DFT results

BaAgAs (P63/mmc), (11-20) surface, 4.5 Å film
functional: optB88-vdW
remark: doubtful: it includes the strain energy of another functional's geometry
surface energy: 0.8 J/m2

RuNi2Cu2 (C2/m)
functional: DFT-PBEsol
formation energy: 0.2 eV/atom